Computed values

At the HISS level, F_O in a-InGaZnO4 (cooling rate 270 K/ps) (on a fourfold-coordinated O site with Zn (1.87, 1.98 Å) and In (2.08, 2.22 Å) neighbors in the defect-free host) (remark: a learned potential made the glass; not checked against measurements; one site in one model) shows an O vacancy filling energy relative to ½F2 (q = 0 empty, q = +1 filled, EF at the CBM, negative if exothermic) of -4.37 eV and an O vacancy filling energy relative to ½F2 (q = +2 empty, q = +1 filled, EF at the CBM, negative if exothermic) of -5.85 eV.